First-principles data

1. Na3GdI2Br4 in C2, no. 5: r²SCAN+rVV10 convex hull distance ΔE_hull 20 meV/atom, atomization energy per atom 3.43 eV/atom, ρ_calc 4.02 g/cm³, ΔE_f with SOC -1.768 eV/atom